{"formula": "Hf2Ti2Se7Te", "case": "neutral V_Se defect (site 7 of 7) in a sheet, 36-atom simulation cell", "xc": "DFT-HSE06", "density of electronic states g(E) within roughly 0.4 eV on either side of the Fermi level [states/eV per atom]": 0.239}
{"formula": "WMo3P6Sb2", "sg": "Cm", "xc": "DFT-HSE06", "density of electronic states g(E) within roughly 0.4 eV on either side of the Fermi level [states/eV per atom]": 0.126}
{"formula": "Co2NiCuAl4", "sg": "Pmm2", "case": "Pt substituting for Co (site 2 of 2), 1 in 8", "xc": "r2SCAN+SOC", "density of electronic states g(E) within roughly 0.4 eV on either side of the Fermi level [states/eV per atom]": 0.380}
{"formula": "Ta2W3Si10", "sg": "C2/m", "xc": "DFT-PBEsol", "density of electronic states g(E) within roughly 0.4 eV on either side of the Fermi level [states/eV per atom]": 0.233}
{"formula": "ZrSi2-type HfSi2", "case": "Ga_Si defect (next to 6 Hf and 2 Si), x_Ga = 12.5%", "xc": "DFT-HSE06", "density of electronic states g(E) within roughly 0.4 eV on either side of the Fermi level [states/eV per atom]": 0.140}
{"formula": "PrRu2P2", "sg": "I4/mmm", "xc": "r2SCAN+SOC", "density of electronic states g(E) within roughly 0.4 eV on either side of the Fermi level [states/eV per atom]": 0.660, "largest atomic spin magnetic moment [Bohr magnetons]": 1.980, "max. abs. orbital moment on a single atom [Bohr magnetons]": 0.445}
{"formula": "La6IrTe2", "sg": "P31m", "case": "neutral Ir_Te defect, 27-atom simulation cell", "xc": "DFT-PBEsol", "density of electronic states g(E) within roughly 0.4 eV on either side of the Fermi level [states/eV per atom]": 1.138}
{"formula": "Mg6CrMnO8", "sg": "P4/mmm", "case": "neutral V_Mg defect (site 1 of 3), 32-atom simulation cell", "xc": "r2SCAN+rVV10", "density of electronic states g(E) within roughly 0.4 eV on either side of the Fermi level [states/eV per atom]": 0.064, "spin polarisation near the Fermi level [%]": 100, "net spin magnetisation per cell [Bohr magnetons]": 16, "largest atomic spin magnetic moment [Bohr magnetons]": 4.185}
{"formula": "MnFe2PtNi12", "sg": "I4/mmm", "xc": "DFT-r2SCAN", "density of electronic states g(E) within roughly 0.4 eV on either side of the Fermi level [states/eV per atom]": 0.723, "spin polarisation near the Fermi level [%]": -57.91, "largest atomic spin magnetic moment [Bohr magnetons]": 3.782}
{"formula": "Fe9Al8In4", "sg": "P1", "xc": "HSE03", "density of electronic states g(E) within roughly 0.4 eV on either side of the Fermi level [states/eV per atom]": 0.251, "spin polarisation near the Fermi level [%]": -22.00, "largest atomic spin magnetic moment [Bohr magnetons]": 2.778}
{"formula": "Nb2WSi2", "sg": "P4/mbm", "xc": "DFT-PBEsol", "density of electronic states g(E) within roughly 0.4 eV on either side of the Fermi level [states/eV per atom]": 0.585, "modulus of rigidity (Hill average) [GPa]": 132.1, "Hill Young's modulus EH [GPa]": 331.9, "elastic constant C11 [GPa]": 412.5, "elastic constant C12 [GPa]": 153.8, "elastic constant C13 [GPa]": 154.7}
{"formula": "hexagonal Fe3Ge", "case": "Ni_Fe defect, 1 out of 18", "xc": "DFT-HSE06", "density of electronic states g(E) within roughly 0.4 eV on either side of the Fermi level [states/eV per atom]": 0.335, "spin polarisation near the Fermi level [%]": -23.84, "net spin magnetisation per cell [Bohr magnetons]": 46.71, "largest atomic spin magnetic moment [Bohr magnetons]": 2.942}
{"formula": "Ir4ZnSn7", "sg": "Immm", "case": "dopants on nearby sites", "xc": "DFT-r2SCAN", "density of electronic states g(E) within roughly 0.4 eV on either side of the Fermi level [states/eV per atom]": 0.493}
{"formula": "HfTiI6", "sg": "P-31m", "xc": "DFT (LDA)", "density of electronic states g(E) within roughly 0.4 eV on either side of the Fermi level [states/eV per atom]": 0.527, "spin polarisation near the Fermi level [%]": 56.24, "largest atomic spin magnetic moment [Bohr magnetons]": 0.758}
{"formula": "V13Pd3", "sg": "Amm2", "case": "neutral Pd_V defect (site 2 of 7), 32-atom simulation cell", "xc": "r2SCAN+SOC", "density of electronic states g(E) within roughly 0.4 eV on either side of the Fermi level [states/eV per atom]": 0.939}
{"formula": "SrTa2Nb2O6", "sg": "P4/mmm", "case": "Mo_Ta defect, 1 out of 6", "xc": "r2SCAN+D3(BJ)", "density of electronic states g(E) within roughly 0.4 eV on either side of the Fermi level [states/eV per atom]": 0.190, "spin polarisation near the Fermi level [%]": -7.24, "net spin magnetisation per cell [Bohr magnetons]": 1.081, "largest atomic spin magnetic moment [Bohr magnetons]": 0.760}
{"formula": "VMo3N4", "sg": "P-6m2", "case": "neutral H_i defect, 32-atom simulation cell", "xc": "DFT-HSE06", "density of electronic states g(E) within roughly 0.4 eV on either side of the Fermi level [states/eV per atom]": 0.281}
{"formula": "MgHfNi4", "sg": "F-43m", "case": "neutral V_Ni defect, 24-atom simulation cell", "xc": "DFT-r2SCAN", "density of electronic states g(E) within roughly 0.4 eV on either side of the Fermi level [states/eV per atom]": 0.737}
{"formula": "ScIr2Ga4", "sg": "R-3m", "case": "neutral Ir-on-Ga antisite (10-fold site), 49-atom cell", "xc": "LAK", "density of electronic states g(E) within roughly 0.4 eV on either side of the Fermi level [states/eV per atom]": 0.372}
{"formula": "Ag4Al7", "sg": "P1", "case": "neutral Al_Ag defect (site 3 of 4), 33-atom simulation cell", "xc": "DFT-r2SCAN", "density of electronic states g(E) within roughly 0.4 eV on either side of the Fermi level [states/eV per atom]": 0.296}
{"formula": "La5Sn3O", "sg": "Fmmm", "case": "S_O defect, 1 out of 4", "xc": "SOGGA", "density of electronic states g(E) within roughly 0.4 eV on either side of the Fermi level [states/eV per atom]": 0.860}
{"formula": "Zr3Pd2Zn7", "sg": "C2/m", "case": "neutral Pd vacancy, 36-atom cell", "xc": "r2SCAN+rVV10+SOC", "density of electronic states g(E) within roughly 0.4 eV on either side of the Fermi level [states/eV per atom]": 0.757}
{"formula": "pyrite-type PdS2", "sg": "Pa-3", "xc": "DFT-PBEsol", "density of electronic states g(E) within roughly 0.4 eV on either side of the Fermi level [states/eV per atom]": 0.589}
{"formula": "V2W5C2N5", "sg": "P3m1", "case": "Ti_W defect (site 3 of 5), x_Ti = 20%", "xc": "MS2", "density of electronic states g(E) within roughly 0.4 eV on either side of the Fermi level [states/eV per atom]": 0.437}